When tetragonal Sr₂Zn₃As₂O₂ (#139) is calculated with r2SCAN, the Pugh's ductility index (B/G) is 1.61, the vl is 4.86 km/s, the shear wave velocity is 2.83 km/s, the mean acoustic wave velocity is 3.14 km/s, the Debye characteristic temperature is 360 K and the minimum phonon thermal conductivity is 0.87 W/mK.

When monoclinic Y₃AgSn₃ (#12) is calculated with r2SCAN (remark: metallic, and in good metals electrons carry most of the heat), the Pugh's ductility index (B/G) is 1.88, the vl is 4.30 km/s, the shear wave velocity is 2.40 km/s, the mean acoustic wave velocity is 2.67 km/s, the Debye characteristic temperature is 269 K and the minimum phonon thermal conductivity is 0.58 W/mK.

We ran r2SCAN on Zr3RhPt2In2Al (Amm2) (remark: metallic, and in good metals electrons carry most of the heat) and found that its Pugh's ductility index (B/G) is 2.41, its vl is 4.78 km/s, its shear wave velocity is 2.47 km/s, its mean acoustic wave velocity is 2.77 km/s, its Debye characteristic temperature is 310 K and its minimum phonon thermal conductivity is 0.77 W/mK.

When tetragonal CoPdSn₄ (#123) is calculated with r2SCAN (remark: metallic, and in good metals electrons carry most of the heat), the Pugh's ductility index (B/G) is 2.42, the vl is 4.02 km/s, the shear wave velocity is 2.07 km/s, the mean acoustic wave velocity is 2.32 km/s, the Debye characteristic temperature is 251 K and the minimum phonon thermal conductivity is 0.60 W/mK.

We ran r2SCAN on Mg2CrPt9 (P4/mmm) (remark: metallic, and in good metals electrons carry most of the heat) and found that its Pugh's ductility index (B/G) is 2.37, its vl is 4.42 km/s, its shear wave velocity is 2.29 km/s, its mean acoustic wave velocity is 2.57 km/s, its Debye characteristic temperature is 310 K and its minimum phonon thermal conductivity is 0.82 W/mK.

When orthorhombic indium(II) sulfide (InS) (#58) is calculated with r2SCAN, the Pugh's ductility index (B/G) is 1.41, the vl is 3.30 km/s, the shear wave velocity is 1.99 km/s, the mean acoustic wave velocity is 2.20 km/s, the Debye characteristic temperature is 225 K and the minimum phonon thermal conductivity is 0.48 W/mK.

We ran r2SCAN+rVV10 on orthorhombic rubidium sulphide (Rb₂S) (#62) and found that its Pugh's ductility index (B/G) is 2.39, its vl is 2.98 km/s, its shear wave velocity is 1.55 km/s, its mean acoustic wave velocity is 1.73 km/s, its Debye characteristic temperature is 159 K and its minimum phonon thermal conductivity is 0.32 W/mK.

We ran r2SCAN on TmCo3B2 (P6/mmm) (remark: metallic, and in good metals electrons carry most of the heat) and found that its Pugh's ductility index (B/G) is 1.52, its vl is 6.51 km/s, its shear wave velocity is 3.85 km/s, its mean acoustic wave velocity is 4.27 km/s, its Debye characteristic temperature is 580 K and its minimum phonon thermal conductivity is 1.6 W/mK.

We ran r2SCAN on orthorhombic Zr₂ZnB₂ (#65) (remark: metallic, and in good metals electrons carry most of the heat) and found that its Pugh's ductility index (B/G) is 1.29, its vl is 6.97 km/s, its shear wave velocity is 4.31 km/s, its mean acoustic wave velocity is 4.75 km/s, its Debye characteristic temperature is 593 K and its minimum phonon thermal conductivity is 1.5 W/mK.

When tetragonal SrLaIr₄Ge₄ (#123) is calculated with r2SCAN (remark: metallic, and in good metals electrons carry most of the heat), the Pugh's ductility index (B/G) is 1.54, the vl is 4.49 km/s, the shear wave velocity is 2.65 km/s, the mean acoustic wave velocity is 2.94 km/s, the Debye characteristic temperature is 329 K and the minimum phonon thermal conductivity is 0.77 W/mK.

When monoclinic Ba₂Mg₃Ag₂ (#12) is calculated with r2SCAN (remark: metallic, and in good metals electrons carry most of the heat), the Pugh's ductility index (B/G) is 1.97, the vl is 3.28 km/s, the shear wave velocity is 1.81 km/s, the mean acoustic wave velocity is 2.01 km/s, the Debye characteristic temperature is 193 K and the minimum phonon thermal conductivity is 0.40 W/mK.

We ran r2SCAN on orthorhombic RhGaGe₂ (#63) (remark: metallic, and in good metals electrons carry most of the heat) and found that its Pugh's ductility index (B/G) is 2.19, its vl is 4.95 km/s, its shear wave velocity is 2.64 km/s, its mean acoustic wave velocity is 2.95 km/s, its Debye characteristic temperature is 345 K and its minimum phonon thermal conductivity is 0.88 W/mK.

We ran r2SCAN on hexagonal V₄CP₂ (#189) (remark: metallic, and in good metals electrons carry most of the heat) and found that its Pugh's ductility index (B/G) is 1.69, its vl is 8.39 km/s, its shear wave velocity is 4.83 km/s, its mean acoustic wave velocity is 5.36 km/s, its Debye characteristic temperature is 703 K and its minimum phonon thermal conductivity is 1.9 W/mK.

When monoclinic Ni₂PdPt₂ (#12) is calculated with r2SCAN (remark: metallic, and in good metals electrons carry most of the heat), the Pugh's ductility index (B/G) is 2.84, the vl is 4.56 km/s, the shear wave velocity is 2.23 km/s, the mean acoustic wave velocity is 2.51 km/s, the Debye characteristic temperature is 313 K and the minimum phonon thermal conductivity is 0.88 W/mK.

When monoclinic Hf₂ZrPd₄P₄ (#6) is calculated with r2SCAN (remark: metallic, and in good metals electrons carry most of the heat), the Pugh's ductility index (B/G) is 2.22, the vl is 5.18 km/s, the shear wave velocity is 2.75 km/s, the mean acoustic wave velocity is 3.07 km/s, the Debye characteristic temperature is 358 K and the minimum phonon thermal conductivity is 0.91 W/mK.

We ran r2SCAN+rVV10 on LaSb3 (Pm-3m) (remark: metallic, and in good metals electrons carry most of the heat) and found that its Pugh's ductility index (B/G) is 3.91, its vl is 3.38 km/s, its shear wave velocity is 1.48 km/s, its mean acoustic wave velocity is 1.67 km/s, its Debye characteristic temperature is 164 K and its minimum phonon thermal conductivity is 0.38 W/mK.

When Sr2Mg6Si3 (P-62m) is calculated with r2SCAN (remark: metallic, and in good metals electrons carry most of the heat), the Pugh's ductility index (B/G) is 1.44, the vl is 5.91 km/s, the shear wave velocity is 3.55 km/s, the mean acoustic wave velocity is 3.93 km/s, the Debye characteristic temperature is 403 K and the minimum phonon thermal conductivity is 0.86 W/mK.

We ran r2SCAN on trigonal ZrTiSbP (#164) (remark: metallic, and in good metals electrons carry most of the heat) and found that its Pugh's ductility index (B/G) is 1.69, its vl is 5.91 km/s, its shear wave velocity is 3.40 km/s, its mean acoustic wave velocity is 3.77 km/s, its Debye characteristic temperature is 416 K and its minimum phonon thermal conductivity is 0.97 W/mK.

When monoclinic magnesium manganese(III) oxide (MgMn₂O₄) (#8) is calculated with r2SCAN+U, the Pugh's ductility index (B/G) is 2.54, the vl is 7.54 km/s, the shear wave velocity is 3.83 km/s, the mean acoustic wave velocity is 4.30 km/s, the Debye characteristic temperature is 580 K and the minimum phonon thermal conductivity is 1.7 W/mK.

We ran r2SCAN on tetragonal Ca₂TiPt₄Ge₃ (#115) (remark: metallic, and in good metals electrons carry most of the heat) and found that its Pugh's ductility index (B/G) is 3.24, its vl is 4.24 km/s, its shear wave velocity is 1.98 km/s, its mean acoustic wave velocity is 2.23 km/s, its Debye characteristic temperature is 251 K and its minimum phonon thermal conductivity is 0.65 W/mK.

When Rh2SiSb (P21/m) is calculated with r2SCAN (remark: metallic, and in good metals electrons carry most of the heat), the Pugh's ductility index (B/G) is 2.16, the vl is 5.51 km/s, the shear wave velocity is 2.94 km/s, the mean acoustic wave velocity is 3.29 km/s, the Debye characteristic temperature is 386 K and the minimum phonon thermal conductivity is 0.98 W/mK.

When hexagonal HfFeSn (#189) is calculated with r2SCAN (remark: metallic, and in good metals electrons carry most of the heat), the Pugh's ductility index (B/G) is 1.83, the vl is 4.41 km/s, the shear wave velocity is 2.48 km/s, the mean acoustic wave velocity is 2.76 km/s, the Debye characteristic temperature is 315 K and the minimum phonon thermal conductivity is 0.77 W/mK.

When tetragonal MnFePt₆ (#123) is calculated with r2SCAN (remark: metallic, and in good metals electrons carry most of the heat), the Pugh's ductility index (B/G) is 2.54, the vl is 4.49 km/s, the shear wave velocity is 2.28 km/s, the mean acoustic wave velocity is 2.56 km/s, the Debye characteristic temperature is 310 K and the minimum phonon thermal conductivity is 0.83 W/mK.

When trigonal ScZrAu₂Zn₂ (#164) is calculated with r2SCAN (remark: metallic, and in good metals electrons carry most of the heat), the Pugh's ductility index (B/G) is 2.81, the vl is 4.01 km/s, the shear wave velocity is 1.97 km/s, the mean acoustic wave velocity is 2.21 km/s, the Debye characteristic temperature is 253 K and the minimum phonon thermal conductivity is 0.65 W/mK.

When orthorhombic Ti₂Rh₅Al (#55) is calculated with r2SCAN (remark: metallic, and in good metals electrons carry most of the heat), the Pugh's ductility index (B/G) is 2.15, the vl is 6.28 km/s, the shear wave velocity is 3.37 km/s, the mean acoustic wave velocity is 3.76 km/s, the Debye characteristic temperature is 465 K and the minimum phonon thermal conductivity is 1.3 W/mK.

When C26H31NO3 (P1) is calculated with r2SCAN+rVV10, the Pugh's ductility index (B/G) is 2.45, the vl is 3.92 km/s, the shear wave velocity is 2.01 km/s, the mean acoustic wave velocity is 2.25 km/s, the Debye characteristic temperature is 329 K and the minimum phonon thermal conductivity is 1.1 W/mK.

When C2H8B2F6LiNO (Cmcm) is calculated with r2SCAN+rVV10, the Pugh's ductility index (B/G) is 1.69, the vl is 4.29 km/s, the shear wave velocity is 2.47 km/s, the mean acoustic wave velocity is 2.74 km/s, the Debye characteristic temperature is 393 K and the minimum phonon thermal conductivity is 1.2 W/mK.

When Mo(SO4)2 (P-1) is calculated with r2SCAN+U+rVV10, the Pugh's ductility index (B/G) is 1.60, the vl is 3.69 km/s, the shear wave velocity is 2.16 km/s, the mean acoustic wave velocity is 2.39 km/s, the Debye characteristic temperature is 303 K and the minimum phonon thermal conductivity is 0.81 W/mK.

We ran r2SCAN on orthorhombic Ca₂CoIr₂ (#71) (remark: metallic, and in good metals electrons carry most of the heat) and found that its Pugh's ductility index (B/G) is 2.42, its vl is 4.30 km/s, its shear wave velocity is 2.22 km/s, its mean acoustic wave velocity is 2.49 km/s, its Debye characteristic temperature is 273 K and its minimum phonon thermal conductivity is 0.66 W/mK.

We ran r2SCAN on monoclinic thallium zinc phosphate (TlZnPO₄) (#4) and found that its Pugh's ductility index (B/G) is 2.63, its vl is 3.50 km/s, its shear wave velocity is 1.76 km/s, its mean acoustic wave velocity is 1.97 km/s, its Debye characteristic temperature is 238 K and its minimum phonon thermal conductivity is 0.64 W/mK.

When tetragonal Cr₃SnN (#115) is calculated with r2SCAN (remark: metallic, and in good metals electrons carry most of the heat), the Pugh's ductility index (B/G) is 2.55, the vl is 5.05 km/s, the shear wave velocity is 2.56 km/s, the mean acoustic wave velocity is 2.87 km/s, the Debye characteristic temperature is 356 K and the minimum phonon thermal conductivity is 0.98 W/mK.

When orthorhombic La₃PtSe₂ (#71) is calculated with r2SCAN+rVV10 (remark: metallic, and in good metals electrons carry most of the heat), the Pugh's ductility index (B/G) is 2.50, the vl is 3.80 km/s, the shear wave velocity is 1.94 km/s, the mean acoustic wave velocity is 2.17 km/s, the Debye characteristic temperature is 212 K and the minimum phonon thermal conductivity is 0.46 W/mK.